DFT results

When X1-thulium oxyorthosilicate(100) is calculated with the study of adsorption in HSE06+D4 (starting from r²SCAN's structures), the adsorption energy E_ads of OH calculated using HSE06 with the D4 dispersion correction is 1.94 eV.